Formula  Space group  System  Method  Result
Nb4AsP3  Fdd2  -  DFT-PBEsol  E_f -1.0 eV per atom
GaAlO3  Cm  (100) biaxial strain, ε_∥ = -2.4%, ε_⊥ = 0  MACE-MPA-0 (machine-learned potential)  energy difference ΔE with respect to the unstrained lattice 15.87 meV atom⁻¹; mean in-plane stress (negative in compression) -10.87 GPa